At the HSE06 level, the silicon self-interstitial (Siᵢ) in diamond cubic silicon (charge -1, spin 1/2, about C2v symmetry, nucleus: Si with 4 Si at 2.35 to 2.36 Å, 5.99 Å from the atom with the most spin, mean of 4 alike) (remark: probably depends on the cell's size; sensitive to the k-mesh; the isotropic part lacks core polarization) shows an eigenvalue of A(²⁹Si) closest to zero of -7.72 MHz, a ²⁹Si principal hyperfine coupling constant (intermediate in magnitude) of -7.92 MHz and a ²⁹Si HF tensor principal value Aii (largest in magnitude) of -8.05 MHz.